Computed values

Q: What does r2SCAN+rVV10 give for the reaction Si-F + H2S → Si-SH + HF of one molecule with one Si-F bond in FSG (SiOF) with 7 at.% F (modeled as Si₃₆F₈O₆₈) (at one 1.58 Å bond picked for a low transition state, with the attacked Si bonded to 1 F and 3 O, and the leaving F to 1 Si, before the molecule comes) (remark: the glass is a bond-switching model)?
A: The Bader charge of the attacked Si is 3.28 e and the Bader charge of the leaving F is -0.84 e.

Task: estimate the r2SCAN result for a Zn atom (bonded to 5 O; to 6 O without the defect; 3.45 Å from the defect) at an O vacancy holding one H (charge -1; as H on metal; the missing O was bonded to 1 In and 2 Zn; nearest metals Zn at 1.8 Å, Zn at 2.0 Å, In at 2.1 Å, In at 3.3 Å and Ga at 3.4 Å) in non-crystalline In–Ga–Zn oxide with [In]:[Ga]:[Zn] = 3:1:2 (remark: not checked against measurements; a learned potential made the glass; it may ionize in a larger cell; metals trap two of the electrons, and in HSE06 such forms are almost never as stable as charge +1; without the cell's charged background, about 0.2 eV higher per unit of positive charge; with the core hole its sign may differ).
Answer: initial-state Zn 1s binding-energy shift (relative to its element's mean in the defect-free film) -0.20 eV and initial-state Zn 1s binding-energy shift (relative to the same atom without the defect) 0.13 eV

Q: What does PBEsol give for the band of the bend of OH bonded to Hf and Ti (one mode per cell) at the reacting site after the step Hf-O-H* + TiCl4 → Hf-O-TiCl3* + HCl (earlier: HfCl4 binds at O-H and loses Cl as HCl, then H2O replaces the grafted group's Cl with OH, releasing HCl (three times)) on (101) surface of α-cristobalite SiO₂ with 4.9 Q³ silanols/nm² (1.6 nm² cell) (remark: not checked against measurements; the product may have lower forms)?
A: The infrared intensity (per cell, field normal to the surface) is 180 km/mol.

Task: estimate the optB88-vdW//rev-vdW-DF2 result for the reaction CH3CH2I* → C2H5* + I* on Ir(111) precovered with 7.8 Cl per nm² (1.03 nm² cell) (remark: the same calculation in rev-vdW-DF2 missed its lab check on clean surfaces' barriers; the barrier may be too high, as the path starts above the reactants' lowest state; the layer rearranges into a higher form than its reference, and a lower one may exist; the search may have missed a lower arrangement of the layer; a lower path, on which other bonds change too, may exist).
Answer: activation barrier from the adsorbed reactant 1.69 eV, energy of the transition state relative to the gas-phase reactant 1.15 eV and energy of the transition state less that on the clean surface, both relative to the gas 2.06 eV

Q: What does ωB97X-V give for the oxidative addition Ru(C₆H₆)(g) + CH₄(g) → RuH(C₆H₆)(CH₃)(g)?
A: The Hirshfeld charge on the Ru in the first reactant is 0.20 e.

Q: What does r2SCAN give for ZrO₂, tetragonal, S.G. P42/nmc (clamped to the polar phase's (101) plane at -1% biaxial strain, in its own lowest orientation) (remark: the same calculation in r2SCAN+rVV10 missed its lab check)?
A: The energy relative to the polar Pca21 film is 32.0 meV per formula unit.

Task: estimate the r2SCAN on r2SCAN+rVV10 geometries result for a surface O atom (bonded to 3 La, and to Al of the adsorbate; 0.3 Å below the adsorbate-free surface's top heavy atom; one of 2 alike) beside the adsorbed product of the step O-H* + O-AlEt2* → (O)2AlEt* + C2H6 (earlier: AlEt3 monomer binds at O-H and loses Et as C2H6) on (0001) face of hexagonal-phase La₂O₃ after hydroxylation, with OH at an areal density of 10.0 nm⁻² (coverage 0.83 per nm²) (remark: one of several forms of this termination; the surface is metastable, as it has a lower form; the product may have lower forms; a little less sure, as it converged slowly).
Answer: Bader charge of O (with the core hole, counting its charge) -0.89 e

Q: What does r2SCAN ΔSCF on r2SCAN+rVV10 geometries give for a Ru atom (bonded to H and 6 C, and to 2 Si and Ni of the surface) of intact adsorbed Ru(EtCp)2 on bare (010) surface of NiSi (space group Pnma, b < a and b < c) (coverage 0.44 per nm²) (remark: its lab check passed, but had no case like this; the thin slab distorts; the surface is metastable, as it has a lower form; partly dissociated, with a bond stretched by over 18%; its calibration, in a metal, may not carry over; less sure for a transition metal in a compound)?
A: The core-level Ru 3d5/2 binding energy (from the Fermi level, calibrated to one measured line) is 280.06 eV.

Q: What does PBE0-D3(BJ)//ωB97X-D3(BJ) give for gaseous MgH(NiPr2) (name: (diisopropylamido)hydridomagnesium) (remark: not checked against measurements)?
A: The vertical ionization energy is 7.12 eV and the adiabatic ionization energy is 6.86 eV.

Task: estimate the HSE06 ΔSCF result for an O atom (bonded to 2 Si at 1.64 Å with an angle of 149°; 1.6 Å from the defect's centre; at the Si/SiO2 interface at the channel's lower face) at a Si dangling bond (backed by two Si and one O) (charge 0; spin moment 1 μB; 0.5 Å into the Si from the Si/SiO2 interface at the channel's lower face) in a stack of ZrO2/SiO2 on Si(001) (remark: atoms' shifts narrowly missed their lab check; one small model of the interface; the mean of any spin-split line).
Answer: core-level O 1s binding-energy shift (relative to the same atom without the defect) -0.08 eV

Task: estimate the r2SCAN result for an In atom (with a share of the trapped electrons; neighbours O at 2.16, 2.16 and 2.17 Å; nearest metal Zn at 2.63 Å; 4.05 Å from the defect) at an O vacancy holding one H (charge -1; as H on metal; the missing O was bonded to 1 In, 1 Ga and 1 Zn; nearest metals Ga at 1.7 Å, In at 2.0 Å, Zn at 2.2 Å, Ga at 3.2 Å and Ga at 3.7 Å) in non-crystalline In–Ga–Zn oxide with [In]:[Ga]:[Zn] = 1:4:1 (remark: such values missed their lab check, which had only other elements; a learned potential made the glass; metals trap two of the electrons, and in HSE06 such forms are almost never as stable as charge +1).
Answer: quadrupole coupling C_Q of ¹¹⁵In -297 MHz and field-gradient asymmetry η 0.67

Task: estimate the RPBE result for diffusion of the Si self-interstitial along the coincidence interface of Si-terminated CoSi2(111) with Ru(0001) (matched at 7:13 surface cells, rotated by 5.2°, Ru strained by 2% and 2%) (remark: the same calculation in r2SCAN missed its lab check; an idealized interface; metastable, as the host can rebuild around the defect; the defect's lowest form includes an antisite, and might come apart).
Answer: migration barrier in the easiest direction minus the bulk's, plus the segregation energy -2.06 eV

Q: What does r2SCAN give for SiGe (F-43m) with Be on 1.56% of the Ge sites (3.7×10²⁰ cm⁻³) (ordered alloy, periodic array of neutral dopants, at the undoped r2SCAN lattice, no spin-orbit coupling) (remark: the same calculation in HSE06 missed its lab check)?
A: The optical effective mass of the holes is 0.327 m_e and the unscreened plasma energy is 1.76 eV.

Task: estimate the LAK on r2SCAN geometries result for a Zn atom (bonded to 4 O; 3.08 Å from the defect) at an O vacancy holding two H (charge +2; as one H on metal and a hydroxyl; the missing O was bonded to 1 In and 2 Zn; nearest metals Zn at 1.9 Å, Zn at 2.0 Å, In at 2.2 Å, Zn at 2.7 Å and Zn at 3.1 Å) in non-crystalline In–Ga–Zn oxide with [In]:[Ga]:[Zn] = 5:1:6 (remark: such values missed their lab check; a learned potential made the glass).
Answer: quadrupole coupling C_Q of ⁶⁷Zn 22.8 MHz

Q: What does r2SCAN+rVV10//rev-vdW-DF2 give for I elimination from adsorbed SiH₂I₂ to adsorbed SiH₂I on Si-terminated IrSi(011) (lattice axes b < a < c) carrying 5.1 F/nm² (1.57 nm² cell) (remark: the same calculation in rev-vdW-DF2 missed its lab check on clean surfaces' barriers; it may split as it lands)?
A: The activation barrier from the adsorbed reactant is 0.55 eV.

Q: What does PBE0-D3(BJ) on r2SCAN+rVV10 geometries give for one N2 molecule in amorphous CaMgSi2O6 (remark: not checked against measurements; a learned potential made the glass)?
A: The solution energy at the lowest site (from the free gas, negative if bound, median over 5 cells) is 0.60 eV.